At the HSE06@PBE level, rhombohedral double perovskite Ba2BiSbO6 (+1.6% biaxial strain parallel to (10-10), zero out-of-plane strain) shows a computed lowest direct band-gap energy E_dir of 3.990 eV.
At the DFT-PBE level, Co2 In4 Y5 [Pbam] shows a computed band gap on the k-point mesh, which may exceed the true gap (0 if below 0.1 eV) of 0.00 eV.
Measurements on Na2S (Fm-3m) find a = 6.526 Å (antifluorite) and a density of 1.85 g/cm³ (288 to 298 K). At the DFT-PBE level, cubic Na2S shows a lattice parameter a of 6.559 Å, a crystal density of 1.837 g/cm³, an average distance from each atom to its closest neighbor of 2.840 Å, a d_min(Na–first shell) of 2.840 Å and a maximum distance from Na to its first-shell neighbors of 2.840 Å.
According to DFT (LDA), Cd1 S1 Se3 Zn3 [R3m] (uniaxial strain ε = +2% along [1-100]) has a V/N of 22.4 A^3/atom.
According to DFT (LDA), Sn4SiGe5 [Imm2] (-1.5% biaxial strain in the (001) plane) has a V/N of 25.4 A^3/atom.
Experimentally, unstrained ZnO (wurtzite, P63mc) has a band gap of 3.37 eV. According to PBE0@PBE, wurtzite ZnO [P63mc] (-2% uniaxial strain along [0001]) has a computed lowest direct band-gap energy E_dir of 3.218 eV.
According to DFT-PBEsol, Ga2 In2 P3 Sb1 [Cmm2] (Ima2 atomic arrangement) has a formation enthalpy of -0.18 eV atom⁻¹.
According to DFT-PBEsol, elpasolite K2NaAlF6 (-1% (111) biaxial strain) has a strain energy per atom of 0.799 meV atom⁻¹ and a half-trace of the in-plane stress tensor (compression negative) of -0.954 GPa.
According to LAK, GaAlAs2 [P3m1] has a V/N of 23.7 A^3/atom.
According to DFT-PBEsol, Ga3 Mg1 [Pm-3m] (cell parameters taken from LuGa3) has a N(E) within ~0.2 eV of E_F of 0.350 states/eV per atom, a Fermi-surface average of v_F of 12.34 10⁵ m/s, a Hill shear modulus of 15.70 GPa, a modulus of elasticity (Hill average) of 43.35 GPa, an elastic modulus C11 of 78.97 GPa and an elastic modulus C12 of 51.19 GPa.
According to rev-vdW-DF2, Bi1 Sb1 Te3 [R3m] (external pressure of 6 GPa) (remark: doubtful: the k-mesh, or the interpolation on it, may be too coarse) has a N(E) within ~0.2 eV of E_F of 0.438 states/eV per atom.
According to DFT (LDA), Mo4SSe7 [Cm] (+2.4% biaxial strain in the (100) plane, other dimensions held) has a conduction-band effective mass of 0.72 m0.
At the PET-OMAD-S (machine-learned potential) level, C2 Ge1 Pb3 [Cmc21] shows a formation enthalpy of 1.19 eV atom⁻¹.
According to DFT-PBEsol, SnGeTe2 [R-3m] (+6.75% shear strain between [1-100] and [0001]) has a strain energy per atom of 24.69 meV atom⁻¹ and a τ_shear of 4.209 GPa.
According to SCAN, δ-AuSn has a N(E) within ~0.2 eV of E_F of 0.301 states/eV per atom and a Fermi-surface average of v_F of 11.61 10⁵ m/s.
At the GLLB-SC level, Ba1 Br4 Sn1 [P4/nmm] (cell parameters taken from PbSnBr4) shows a computed band gap of 4.11 eV.
At the DFT-PBE level, F4 Li1 Sc1 [R-3m] (+1.5% shear, axes [0001] and [1-100]) (remark: doubtful) shows a conduction-band effective mass of 8.26 m0.
At the PBE+D3(BJ) level, Ga1 In1 S1 Se1 [P3m1] (+1.5% (0001) biaxial strain) shows a V/N of 25.9 A^3/atom.
At the DFT-PBE level, half-Heusler HfPtGe (remark: without LO-TO splitting) shows a maximum zone-center phonon frequency (no LO-TO splitting) of 176 cm⁻¹.
At the r2SCAN+D3(BJ) level, PbSnI6 [R3] (-1.6% uniaxial strain along [11-20]) shows a computed band gap of 0.92 eV.
According to DFT (r2SCAN), ScNbB4 [P6/mmm] has a compression modulus of 243 GPa.
According to r2SCAN+D3(BJ), I3 P1 [R-3] (external pressure of 8 GPa) has a directional harmonic mean hole mass ⟨1/m_h*⟩⁻¹ of 0.447 m0.
At the MACE-MPA-0+D3(BJ) (machine-learned potential) level, C3 Ge1 Si2 [P3m1] shows a V/N of 10.9 A^3/atom.
According to LDA (VWN), VHfS4 [C2/m] has a N(E) within ~0.2 eV of E_F of 0.583 states/eV per atom, a spin polarization near E_F of 83.69 % and a largest single-site spin moment (m_max) of 0.944 Bohr magnetons.